{"compound": "substitutional Ga at the SiO2/Si(110) interface, Si site, graded interface model", "system": "areal density 1.59 × 10¹⁴ cm⁻²", "method": "r²SCAN", "remark": "includes band bending; an idealized interface; this method failed its lab check", "dopant-induced potential step at the SiO2/Si interface (positive when SiO2 bands rise relative to Si) [eV]": 0.31}
{"compound": "P substituting for Ge or Si at the SiO2/Si0.75Ge0.25(001) interface", "system": "areal density 0.83 × 10¹⁴ cm⁻²", "method": "r²SCAN", "remark": "a nearly equal site gives another shift; includes band bending; an idealized interface; this method failed its lab check", "dopant-induced potential step at the SiO2/Si0.75Ge0.25 interface (positive when SiO2 bands rise relative to Si0.75Ge0.25) [eV]": -0.58}
{"compound": "interstitial sodium at an abrupt SiO2/Si(110) interface", "system": "areal density 1.59 × 10¹⁴ cm⁻²", "method": "HSE06", "remark": "includes band bending; a lone dopant may differ; an idealized interface; this method failed its lab check", "dopant-induced potential step at the SiO2/Si interface (positive when SiO2 bands rise relative to Si) [eV]": -2.37}
{"compound": "Al substituting for Ge or Si at the SiO2/Si0.5Ge0.5(001) interface", "system": "areal density 1.62 × 10¹⁴ cm⁻²", "method": "r²SCAN", "remark": "includes band bending; an idealized interface; this method failed its lab check", "dopant-induced potential step at the SiO2/Si0.5Ge0.5 interface (positive when SiO2 bands rise relative to Si0.5Ge0.5) [eV]": 0.64}
{"compound": "F as an interstitial at the interface of SiO2 on Si(001), abrupt model", "system": "1.69×10¹⁴ per cm²", "method": "HSE06", "remark": "another sort of site lies lower; includes band bending; an idealized interface; this method failed its lab check", "dopant-induced potential step at the SiO2/Si interface (positive when SiO2 bands rise relative to Si) [eV]": 0.35}
{"compound": "B in place of Ge at the interface of GeO2 on Ge(001)", "system": "0.78×10¹⁴ per cm²", "method": "r²SCAN", "remark": "includes band bending; an idealized interface; this method failed its lab check", "dopant-induced potential step at the GeO2/Ge interface (positive when GeO2 bands rise relative to Ge) [eV]": 0.22}
{"compound": "La in place of Si at the interface of SiO2 on Si(001), abrupt model", "system": "1.69×10¹⁴ per cm²", "method": "r²SCAN", "remark": "includes band bending; a lone dopant may differ; an idealized interface; this method failed its lab check", "dopant-induced potential step at the SiO2/Si interface (positive when SiO2 bands rise relative to Si) [eV]": 1.47}
{"compound": "P_Si at the abrupt SiO2/Si(110) interface", "system": "areal density 0.8 × 10¹⁴ cm⁻²", "method": "r²SCAN", "remark": "a nearly equal site gives another shift; includes band bending; an idealized interface; this method failed its lab check", "dopant-induced potential step at the SiO2/Si interface (positive when SiO2 bands rise relative to Si) [eV]": -0.45}
{"compound": "substitutional As at the SiO2/Si(110) interface, Si site, graded interface model", "system": "areal density 1.59 × 10¹⁴ cm⁻²", "method": "r²SCAN", "remark": "another sort of site lies lower; a nearly equal site gives another shift; includes band bending; an idealized interface; this method failed its lab check", "dopant-induced potential step at the SiO2/Si interface (positive when SiO2 bands rise relative to Si) [eV]": -0.52}
{"compound": "B in place of Si at the interface of SiO2 on Si(001), rough model", "system": "0.42×10¹⁴ per cm²", "method": "r²SCAN", "remark": "a nearly equal site gives another shift; includes band bending; an idealized interface; this method failed its lab check", "dopant-induced potential step at the SiO2/Si interface (positive when SiO2 bands rise relative to Si) [eV]": 0.46}
{"compound": "interstitial Na at the SiO2/Si0.5Ge0.5(001) interface", "system": "areal density 1.62 × 10¹⁴ cm⁻²", "method": "HSE06", "remark": "a nearly equal site gives another shift; includes band bending; a lone dopant may differ; an idealized interface; this method failed its lab check", "dopant-induced potential step at the SiO2/Si0.5Ge0.5 interface (positive when SiO2 bands rise relative to Si0.5Ge0.5) [eV]": -2.16}
{"compound": "Sb in place of Si at the interface of SiO2 on Si(001), graded model", "system": "1.69×10¹⁴ per cm²", "method": "r²SCAN", "remark": "a nearly equal site gives another shift; includes band bending; an idealized interface; this method failed its lab check", "dopant-induced potential step at the SiO2/Si interface (positive when SiO2 bands rise relative to Si) [eV]": -0.55}
{"compound": "interstitial lithium at an abrupt SiO2/Si(001) interface", "system": "areal density 1.69 × 10¹⁴ cm⁻²", "method": "HSE06", "remark": "includes band bending; a lone dopant may differ; an idealized interface; this method failed its lab check", "dopant-induced potential step at the SiO2/Si interface (positive when SiO2 bands rise relative to Si) [eV]": -2.37}
{"compound": "In in place of Ge or Si at the interface of SiO2 on Si0.75Ge0.25(001)", "system": "1.66×10¹⁴ per cm²", "method": "r²SCAN", "remark": "includes band bending; an idealized interface; this method failed its lab check", "dopant-induced potential step at the SiO2/Si0.75Ge0.25 interface (positive when SiO2 bands rise relative to Si0.75Ge0.25) [eV]": 0.22}
{"compound": "In_Si at the abrupt SiO2/Si(110) interface", "system": "areal density 0.8 × 10¹⁴ cm⁻²", "method": "r²SCAN", "remark": "includes band bending; an idealized interface; this method failed its lab check", "dopant-induced potential step at the SiO2/Si interface (positive when SiO2 bands rise relative to Si) [eV]": 0.08}
{"compound": "K as an interstitial at the interface of SiO2 on Si(110), abrupt model", "system": "0.8×10¹⁴ per cm²", "method": "r²SCAN", "remark": "another sort of site lies lower; a nearly equal site gives another shift; includes band bending; an idealized interface; this method failed its lab check", "dopant-induced potential step at the SiO2/Si interface (positive when SiO2 bands rise relative to Si) [eV]": -1.61}
{"compound": "La substituting for Ge or Si at the SiO2/Si0.5Ge0.5(001) interface", "system": "areal density 1.62 × 10¹⁴ cm⁻²", "method": "r²SCAN", "remark": "includes band bending; a lone dopant may differ; an idealized interface; this method failed its lab check", "dopant-induced potential step at the SiO2/Si0.5Ge0.5 interface (positive when SiO2 bands rise relative to Si0.5Ge0.5) [eV]": -0.70}
{"compound": "interstitial F at the SiO2/Si0.75Ge0.25(001) interface", "system": "areal density 1.66 × 10¹⁴ cm⁻²", "method": "r²SCAN", "remark": "another sort of site lies lower; includes band bending; a lone dopant may differ; an idealized interface; this method failed its lab check", "dopant-induced potential step at the SiO2/Si0.75Ge0.25 interface (positive when SiO2 bands rise relative to Si0.75Ge0.25) [eV]": 0.22}
{"compound": "interstitial copper at an abrupt SiO2/Si(001) interface", "system": "areal density 1.69 × 10¹⁴ cm⁻²", "method": "r²SCAN", "remark": "a nearly equal site gives another shift; includes band bending; an idealized interface; this method failed its lab check", "dopant-induced potential step at the SiO2/Si interface (positive when SiO2 bands rise relative to Si) [eV]": -0.34}
{"compound": "B in place of Ge or Si at the interface of SiO2 on Si0.75Ge0.25(001)", "system": "0.83×10¹⁴ per cm²", "method": "r²SCAN", "remark": "includes band bending; an idealized interface; this method failed its lab check", "dopant-induced potential step at the SiO2/Si0.75Ge0.25 interface (positive when SiO2 bands rise relative to Si0.75Ge0.25) [eV]": 0.34}
{"compound": "Al_Ge at the GeO2/Ge(111) heterointerface", "system": "areal density 1.79 × 10¹⁴ cm⁻²", "method": "HSE06", "remark": "a nearly equal site gives another shift; includes band bending; an idealized interface; this method failed its lab check", "dopant-induced potential step at the GeO2/Ge interface (positive when GeO2 bands rise relative to Ge) [eV]": 1.53}
{"compound": "substitutional Al at the SiO2/Si(001) interface, Si site, graded interface model", "system": "areal density 0.42 × 10¹⁴ cm⁻²", "method": "r²SCAN", "remark": "includes band bending; an idealized interface; this method failed its lab check", "dopant-induced potential step at the SiO2/Si interface (positive when SiO2 bands rise relative to Si) [eV]": 0.28}
{"compound": "B in place of Ge or Si at the interface of SiO2 on Si0.5Ge0.5(001)", "system": "1.62×10¹⁴ per cm²", "method": "HSE06", "remark": "includes band bending; an idealized interface; this method failed its lab check", "dopant-induced potential step at the SiO2/Si0.5Ge0.5 interface (positive when SiO2 bands rise relative to Si0.5Ge0.5) [eV]": 0.54}
{"compound": "interstitial chlorine at an abrupt SiO2/Si(001) interface", "system": "areal density 0.42 × 10¹⁴ cm⁻²", "method": "r²SCAN", "remark": "another sort of site lies lower; a nearly equal site gives another shift; includes band bending; an idealized interface; this method failed its lab check", "dopant-induced potential step at the SiO2/Si interface (positive when SiO2 bands rise relative to Si) [eV]": 0.32}
{"compound": "F as an interstitial at the interface of SiO2 on Si0.5Ge0.5(001)", "system": "1.62×10¹⁴ per cm²", "method": "r²SCAN", "remark": "another sort of site lies lower; includes band bending; a lone dopant may differ; an idealized interface; this method failed its lab check", "dopant-induced potential step at the SiO2/Si0.5Ge0.5 interface (positive when SiO2 bands rise relative to Si0.5Ge0.5) [eV]": 0.33}